Simulation summary

r²SCAN + SOC predicts that p-type conduction in AgAl3As2Se2 (space group P-4m2) has an absolute Seebeck coefficient S(T = 300 K) at doping level N = 1e+18 cm⁻³ of 583 μV/K, an absolute Seebeck coefficient S(T = 300 K) at doping level N = 1e+19 cm⁻³ of 390 μV/K, an absolute Seebeck coefficient S(T = 300 K) at doping level N = 1e+20 cm⁻³ of 220 μV/K and an absolute Seebeck coefficient S(T = 300 K) at doping level N = 1e+21 cm⁻³ of 91 μV/K.